## unsupported (1̄11) nanosheet comprising 6 cationic layers of m-Hf₀.₅Zr₀.₅O₂ (P21/c), Hf and Zr in alternate planes, bare, doped with 2 N for O and 1 O vacancy per 44 Å² cell, dopants in the outermost cation layer
LDA on r2SCAN+rVV10 geometries results
remark: the same calculation in r2SCAN+rVV10 missed its lab check
segregation energy from the film's middle (negative if favorable): -0.507 eV per N

## freestanding (100)-oriented HfO₂ thin film 6 cation layers thick, cut from the ferroelectric orthorhombic Pca2_1 phase, polar axis c, 1×2 cell, bare, doped with 2 N for O and 1 O vacancy per 51 Å² cell, dopants in the second cation layer
one-shot HSE06 on r2SCAN+rVV10 orbitals and geometries results
remark: the same calculation in r2SCAN+rVV10 missed its lab check; the doped film is only metastable with the dopants in the middle
segregation energy from the film's middle (negative if favorable): -0.314 eV per N